[LAK on r2SCAN geometries] low-density amorphous structure of InGaZnO4 at 5.53 grams per cubic centimetre, In atom (with a share of the trapped electrons; neighbours O at 2.12, 2.20 and 2.20 Å; nearest metal In at 2.88 Å; 5.23 Å from the defect) at interstitial H (charge -1; as a hydroxyl; nearest metals In at 2.5 Å, Ga at 2.5 Å, Ga at 2.6 Å, Zn at 2.6 Å and In at 3.1 Å) (remark: such values missed their lab check, which had only other elements; a learned potential made the glass; metals trap two of the electrons, and in HSE06 such forms are almost never as stable as charge +1; includes a lasting rearrangement of the glass): C_Q(¹¹⁵In) = 401 MHz, asymmetry η_Q of the quadrupole coupling tensor = 0.68